According to MACE-MPA-0 (machine-learned potential), Sn at the In position (Sn_{In}) in Ba2 In1 O6 Ru1 (Fm-3m) (site fraction 1/4) (remark: not the ground state) has a substitutional energy of -0.2 eV.

At the PET-OMAD-S (machine-learned potential) level, Al at the Ge position (Al_{Ge}) (12-fold site) in Ge5 Ta8 (R-3m) (site fraction 1/10) shows a substitutional energy of -0.2 eV.

According to PET-OMat-S (machine-learned potential), Sb substituting for Cr in Cr2B (I4/mcm) (1 in 16) has a substitutional energy of 3.2 eV.

At the SevenNet-l3i5 (machine-learned potential) level, Al at the Co position (Al_{Co}) in Co2 La1 (Fd-3m) (site fraction 1/16) shows a substitutional energy of -0.7 eV.

According to DFT-r2SCAN, Ge at the Ga position (Ge_{Ga}) in Ga2 O9 Sr3 Ta1 (P-3m1) (site fraction 1/4) has a substitutional energy of -1.4 eV.

According to DFT-PBEsol, Te at the As position (Te_{As}) in As2 In6 P3 Sb1 (P1) (site fraction 1/6) (remark: doubtful) has a substitutional energy of 0.4 eV.

At the DFT-HSE06 level, As at the Ge position (As_{Ge}) (next to 4 Si) in Ge1 Si1 (P-4m2) (site fraction 1/32) (remark: doubtful: it includes the strain energy of another functional's geometry) shows a substitutional energy of 0.5 eV.

At the DFT-r2SCAN level, In at the Rh position (In_{Rh}) in Ba1 O5 Rh1 Sr2 (Immm) (site fraction 1/4) (remark: doubtful) shows a substitutional energy of -1.1 eV.

According to DFT-HSE06, Zn at the Ga position (Zn_{Ga}) in Al1 Ga1 Pd1 (I4mm) (site fraction 1/9) has a substitutional energy of -0.2 eV.

At the DFT-HSE06 level, Sb substituting for P (next to 2 Hf and 4 Zr) in HfZr3P4 (Pm-3m) (1 in 16) shows a substitutional energy of 2.1 eV.

At the TM level, Ga at the Al position (Ga_{Al}) in Al1 Fe3 (Fm-3m) (site fraction 1/8) (remark: doubtful: it includes the strain energy of another functional's geometry) shows a substitutional energy of 0.1 eV.

According to MS0, Zr substituting for Nb (8-fold site) in Nb5W4 (I4/mmm) (1 in 15) (remark: doubtful: it includes the strain energy of another functional's geometry) has a substitutional energy of 0.6 eV.

At the r2SCAN+SOC level, Bi at the Ge position (Bi_{Ge}) in Ge1 Sc2 (P4/nmm) (site fraction 1/8) shows a substitutional energy of 0.4 eV.

According to DFT-PBEsol, Ag at the Cd position (Ag_{Cd}) in Cd1 Ge2 Mg1 P4 (I-4) (site fraction 1/5) has a substitutional energy of 1.0 eV.

At the AM05 level, Cd at the In position (Cd_{In}) in delafossite AgInO2 (R-3m) (site fraction 1/7) (remark: doubtful: it includes the strain energy of another functional's geometry) shows a substitutional energy of 2.3 eV.

According to DFT-PBEsol, Ru at the Rh position (Ru_{Rh}) (4-fold site) in La2 P4 Pt1 Rh3 (C222) (site fraction 1/9) has a substitutional energy of 0.3 eV.